Computed values

* InGaZnO$_{4}$ (amorphous), O atom (bonded to 3 In and 1 Zn; 3.20 Å from the defect) at an O vacancy holding one H (charge -1; as H on metal; the missing O was bonded to 2 In, 1 Ga and 1 Zn; nearest metals In at 1.6 Å, In at 2.0 Å, Zn at 2.2 Å, Ga at 3.3 Å and Ga at 3.4 Å): DFT-r2SCAN (remark: such values missed their lab check; a learned potential made the glass; metals trap two of the electrons, and in HSE06 such forms are almost never as stable as charge +1) nuclear quadrupole coupling constant C_Q of ¹⁷O 1.41 MHz, electric field gradient asymmetry parameter 0.42
* amorphous In-Ga-Zn oxide (In:Ga:Zn = 10:1:1), O atom (bonded to 3 In; 3.08 Å from the defect) at an O vacancy holding two H (charge +2; as one H on metal and a hydroxyl; the missing O was bonded to 3 In and 1 Zn; nearest metals In at 1.9 Å, In at 2.3 Å, Zn at 2.6 Å, In at 2.8 Å and In at 3.4 Å): LAK on r2SCAN geometries (remark: such values missed their lab check; a learned potential made the glass) nuclear quadrupole coupling constant C_Q of ¹⁷O 4.17 MHz
* amorphous In-Ga-Zn oxide (In:Ga:Zn = 4:2:3), O atom (bonded to 2 In and 2 Zn; 2.80 Å from the defect) at an O vacancy (charge 0; the missing O was bonded to 1 In, 1 Ga and 1 Zn; nearest metals In at 1.4 Å, Zn at 1.9 Å, Zn at 2.7 Å, Ga at 3.1 Å and In at 3.4 Å): HSE06 on r2SCAN geometries (remark: such values missed their lab check; a learned potential made the glass) nuclear quadrupole coupling constant C_Q of ¹⁷O 2.52 MHz
* amorphous mixed oxide of indium, gallium and zinc in the atomic proportions 2:1:2, O atom (bonded to 3 In and 1 Zn; 2.00 Å from the defect) at interstitial H (charge -1; as a hydroxyl; nearest metals Zn at 2.6 Å, In at 2.7 Å, In at 2.7 Å, Zn at 2.9 Å and In at 2.9 Å): DFT-r2SCAN (remark: such values missed their lab check; a learned potential made the glass; it may ionize in a larger cell; metals trap two of the electrons, and in HSE06 such forms are almost never as stable as charge +1) nuclear quadrupole coupling constant C_Q of ¹⁷O -2.88 MHz, electric field gradient asymmetry parameter 0.04
* amorphous mixed oxide of indium, gallium and zinc in the atomic proportions 2:1:1, O atom (bonded to 2 In and 2 Zn; 3.12 Å from the defect) at interstitial H (charge -1; as H on metal; nearest metals In at 1.8 Å, In at 2.3 Å, Zn at 2.4 Å, Zn at 3.0 Å and Zn at 3.1 Å): LAK on r2SCAN geometries (remark: such values missed their lab check; a learned potential made the glass; usually not the lowest form at this charge) nuclear quadrupole coupling constant C_Q of ¹⁷O -3.09 MHz
* amorphous mixed oxide of indium, gallium and zinc in the atomic proportions 1:1:2, O atom (bonded to 2 In and 2 Zn; 3.54 Å from the defect) at interstitial H (charge +1; as a hydroxyl; nearest metals Ga at 2.4 Å, Zn at 2.5 Å, Zn at 2.6 Å, Zn at 2.8 Å and Ga at 2.9 Å): DFT-r2SCAN (remark: such values missed their lab check; a learned potential made the glass) nuclear quadrupole coupling constant C_Q of ¹⁷O 4.10 MHz, electric field gradient asymmetry parameter 0.58
* amorphous mixed oxide of indium, gallium and zinc in the atomic proportions 1:3:6, O atom (bonded to 1 In, 1 Ga and 1 Zn; 2.73 Å from the defect) at an O vacancy holding one H (charge +1; as H on metal; the missing O was bonded to 1 Ga and 2 Zn; nearest metals Ga at 1.8 Å, Zn at 1.9 Å, Zn at 2.3 Å, Zn at 2.6 Å and Ga at 3.3 Å): LAK on r2SCAN geometries (remark: such values missed their lab check; a learned potential made the glass) nuclear quadrupole coupling constant C_Q of ¹⁷O 4.13 MHz
* amorphous indium-zinc oxide (1:3 In:Zn), O atom (bonded to 2 In and 2 Zn; 3.23 Å from the defect) at interstitial H (charge -1; as a hydroxyl; nearest metals Zn at 2.4 Å, Zn at 2.4 Å, In at 2.5 Å, In at 2.6 Å and Zn at 3.4 Å): LAK on r2SCAN geometries (remark: such values missed their lab check; a learned potential made the glass; it may ionize in a larger cell; metals trap two of the electrons, and in HSE06 such forms are almost never as stable as charge +1) nuclear quadrupole coupling constant C_Q of ¹⁷O -1.37 MHz
* amorphous mixed oxide of indium, gallium and zinc in the atomic proportions 1:2:1, O atom (bonded to 2 In and 1 Ga; 3.65 Å from the defect) at interstitial H (charge -1; as H on metal; nearest metals Ga at 1.7 Å, In at 2.1 Å, In at 2.4 Å, Zn at 2.8 Å and In at 3.0 Å): DFT-r2SCAN (remark: such values missed their lab check; a learned potential made the glass; usually not the lowest form at this charge; includes a lasting rearrangement of the glass) nuclear quadrupole coupling constant C_Q of ¹⁷O 4.73 MHz, electric field gradient asymmetry parameter 0.57
* amorphous mixed oxide of indium, gallium and zinc in the atomic proportions 1:1:4, O atom (bonded to 1 In and 2 Zn at 1.84 to 2.05 Å), pristine structure from quench run 3: r2SCAN with semicore states (remark: such values missed their lab check; a learned potential made the glass; the sign means little, as η is near 1) nuclear quadrupole coupling constant C_Q of ¹⁷O 3.57 MHz
* amorphous mixed oxide of indium, gallium and zinc in the atomic proportions 2:2:1, O atom (bonded to 3 In and 1 Ga; 3.66 Å from the defect) at interstitial H (charge +1; as a hydroxyl; nearest metals In at 2.6 Å, Ga at 2.6 Å, In at 2.7 Å, Ga at 2.7 Å and Ga at 3.0 Å): DFT-r2SCAN (remark: such values missed their lab check; a learned potential made the glass) nuclear quadrupole coupling constant C_Q of ¹⁷O 3.50 MHz, electric field gradient asymmetry parameter 0.42
* amorphous mixed oxide of indium, gallium and zinc in the atomic proportions 1:4:1, O atom (bonded to 2 In and 1 Ga; 2.87 Å from the defect) at interstitial H (charge -1; as a hydroxyl; nearest metals Ga at 2.6 Å, In at 2.7 Å, In at 2.8 Å, In at 2.9 Å and Zn at 2.9 Å): DFT-r2SCAN (remark: such values missed their lab check; a learned potential made the glass; metals trap two of the electrons, and in HSE06 such forms are almost never as stable as charge +1; includes a lasting rearrangement of the glass) nuclear quadrupole coupling constant C_Q of ¹⁷O 4.85 MHz, electric field gradient asymmetry parameter 0.67
* amorphous In-Ga-Zn oxide (In:Ga:Zn = 3:1:2), O atom (bonded to 1 In, 1 Ga and 1 Zn at 1.82 to 2.26 Å), defect-free, quenched sample 2: HSE06 on r2SCAN geometries (remark: such values missed their lab check; a learned potential made the glass) nuclear quadrupole coupling constant C_Q of ¹⁷O 4.13 MHz
* amorphous mixed oxide of indium, gallium and zinc in the atomic proportions 5:1:3, O atom (bonded to 2 In and 2 Zn; 3.01 Å from the defect) at interstitial H (charge -1; as a hydroxyl; nearest metals Zn at 2.4 Å, Ga at 2.5 Å, In at 2.6 Å, In at 2.7 Å and In at 2.8 Å): LAK on r2SCAN geometries (remark: such values missed their lab check; a learned potential made the glass; metals trap two of the electrons, and in HSE06 such forms are almost never as stable as charge +1) nuclear quadrupole coupling constant C_Q of ¹⁷O 1.47 MHz
* amorphous indium-gallium oxide (3:1 In:Ga), O atom (bonded to 2 In and 1 Ga; 3.50 Å from the defect) at an O vacancy holding one H (charge -1; as H on metal; the missing O was bonded to 3 In and 1 Ga; nearest metals Ga at 1.3 Å, In at 1.7 Å, In at 2.6 Å, In at 2.6 Å and In at 3.7 Å): HSE06 on r2SCAN geometries (remark: such values missed their lab check; a learned potential made the glass; metals trap two of the electrons, and in HSE06 such forms are almost never as stable as charge +1) nuclear quadrupole coupling constant C_Q of ¹⁷O 5.85 MHz
* amorphous mixed oxide of indium, gallium and zinc in the atomic proportions 3:1:1, O atom (bonded to 3 In and 1 Zn; to 4 In and 1 Zn without the defect; 2.92 Å from the defect) at an O vacancy (charge +2; the missing O was bonded to 2 In and 2 Zn; nearest metals Zn at 2.2 Å, Zn at 2.7 Å, In at 2.9 Å, Ga at 3.1 Å and Ga at 3.1 Å): LAK on r2SCAN geometries (remark: such values missed their lab check; a learned potential made the glass) nuclear quadrupole coupling constant C_Q of ¹⁷O 2.48 MHz
* amorphous mixed oxide of indium, gallium and zinc in the atomic proportions 1:3:2, O atom (bonded to 1 In and 2 Ga; to 1 In, 1 Ga and 1 Zn without the defect; 3.45 Å from the defect) at an O vacancy (charge 0; the missing O was bonded to 3 Ga; nearest metals Ga at 1.4 Å, Ga at 1.6 Å, Ga at 3.3 Å, Zn at 3.3 Å and Zn at 3.3 Å): HSE06 on r2SCAN geometries (remark: such values missed their lab check; a learned potential made the glass) nuclear quadrupole coupling constant C_Q of ¹⁷O 4.49 MHz